Simulation summary

Crystal & Symmetry & System & Functional & Remark & Result \\
\hline
m-HfO2 & - & substitutional Cu on the Hf site, charge -1, spin 1, about C1 symmetry, nucleus: O with 1 Cu at 2.12 Å and 3 Hf at 2.13 to 2.23 Å, 2.12 Å from the atom with the most spin & HSE06 hybrid DFT & the ground state is unsure & principal ¹⁷O hyperfine value (smallest in size) -13.3 MHz; principal ¹⁷O hyperfine value (middle in size) -13.4 MHz; principal ¹⁷O hyperfine value (largest in size) -38.9 MHz; core-polarization part of the isotropic ¹⁷O hyperfine coupling 6.58 MHz \\
Ru(chd) adsorbed on Ru(0001) precovered with 1.9 C6H6 per nm² & - & 1.59 nm² cell, chd: 1,3-cyclohexadiene & r2SCAN+rVV10//rev-vdW-DF2 & the same calculation in rev-vdW-DF2 missed its lab check on clean surfaces & formation energy (against Ru(s), CH4(g) and H2(g)) 6.60 eV \\
amorphous Ga2O3 & - & Ga atom (bonded to 5 O; 2.70 Å from the defect) at an O vacancy (charge +2; the missing O was bonded to 3 Ga; nearest metals Ga at 2.0 Å, Ga at 2.1 Å, Ga at 2.7 Å, Ga at 3.0 Å and Ga at 3.0 Å) & HSE06 on r2SCAN geometries & such values missed their lab check; a learned potential made the glass & quadrupole coupling C_Q of ⁷¹Ga -27.4 MHz \\
aqueous cleavage of the Ge-Si bond of Ge(OSiH3)(SiH3)2-SiH3 (a cluster model of SiGe under its native oxide) by F⁻ & - & 1 M etchant, 3 more waters treated explicitly, associative channel & ωB97M-V/SMD//B3LYP-D4 & this method missed its lab check; in ωB97M-V/SMD it lies below a neighboring minimum, so is no barrier from that side & Gibbs energy of the second transition state relative to the separated reactants (Ge-O forms and Ge-Si breaks, 25 °C) 131.8 kJ/mol \\
diamond cubic Si & Fd-3m & As on Si's site next to C on Si's site, net spin 1 μB at charge 0 and 0 μB at charge -1 & r2SCAN meta-GGA & the pair isn't bound at some charges; such barriers missed their lab check, and real ones can be far lower & Marcus capture barrier (electron capture at charge 0) 0.00 eV; Marcus capture barrier (hole capture at charge -1) 0.64 eV \\
N4 Si3 & - & Si recoil, β-Si3N4 type, PKA coordinated by 4 N, 182-atom supercell, 0 K, recoil direction about 3° from [11-20] and 25° from the direction to a bonded neighbor, impact parameter 0.7 Å with the N atom 1.6 Å ahead & r2SCAN molecular dynamics & - & farthest excursion of the struck atom (after a recoil of 39.1 eV) 2.57 Å; farthest excursion of the struck atom (after a recoil of 42.8 eV) 2.74 Å \\
borophosphosilicate glass with a 3:2:14 molar ratio of boron to phosphorus to silicon (model composition Si28B6P4O75) & - & one NO molecule, min.-energy site, 1 cell, d(center–nearest atom) = 2.76 Å in pristine glass, min. contact d(N···O) = 2.68 Å & rev-vdW-DF2 on r2SCAN+rVV10 geometries & not checked against measurements; the glass is a bond-switching model; the search can miss sites where the gas takes an electron or reacts & solution energy (from the free gas, negative if bound) -0.30 eV \\
Ir1 O2 & #136 & rutile-type structure, in tension along [100], other stresses relaxed & r2SCAN meta-GGA & run without spin, though a magnetic state lies lower at the highest stress & strain energy (at 1% tensile strain) 0.4 meV/atom; strain energy (at 2.5% tensile strain) 2.2 meV/atom; strain energy (at 5% tensile strain) 9.2 meV/atom; strain energy (at 7.5% tensile strain) 21.5 meV/atom; strain energy (at 10% tensile strain) 39.7 meV/atom; strain energy (at 12.5% tensile strain) 64.4 meV/atom \\
slab model of the monoclinic ZrO2 (-101) surface (P21/c, free-standing, 8 cation layers) & - & double-sided H2O adsorption, 1 per side per 35 Å² cell & LDA on r2SCAN+rVV10 geometries & the same calculation in r2SCAN+rVV10 missed its lab check & surface energy (mean of both faces, relative to the crystal and free H2O at 0 K) 0.75 J/m2; energy change from the bare film (per H2O taken up, negative if favorable) -1.697 eV \\
HCOOH precursor or reactant on a dried a-SiO2 film surface with strained, exposed Si and 1.4 free OH/nm² & - & molecularly adsorbed at 0.69 per nm² & rev-vdW-DF2//r2SCAN+rVV10 & the same calculation in r2SCAN+rVV10 missed its lab check; one small patch, and a learned potential made the glass; the surface is metastable, as it has a lower form; at best metastable, as a reacted form is lower in r2SCAN+rVV10 & adsorption energy (negative if bound) -0.87 eV \\
gas-phase TiCl4 + Zn(C2H5)2 ligand-exchange product complex before dissociation into Ti(C2H5)Cl3 and Zn(C2H5)Cl & - & spin multiplicity 1 & ωB97X-D3(BJ) & - & Ti-Cl distance (bond that the reaction breaks) 2.50 Å; Ti-Cl Mayer bond order (bond that the reaction breaks) 0.58; Zn-C distance (bond that the reaction breaks) 4.79 Å; Zn-C Mayer bond order (bond that the reaction breaks) 0.00; Ti-C distance (bond that the reaction forms) 2.02 Å; Ti-C Mayer bond order (bond that the reaction forms) 1.12 \\
free pair of neutral sodium and cadmium atoms & - & lowest-energy state found, μ > 0 for Cd(δ+) polarity & scalar-relativistic r2SCAN & - & dipole moment (1.8 Å apart) 0.25 D; dipole moment (2 Å apart) -0.06 D; dipole moment (2.2 Å apart) -0.39 D; dipole moment (2.4 Å apart) -0.68 D; dipole moment (2.6 Å apart) -0.91 D; dipole moment (2.8 Å apart) -1.08 D \\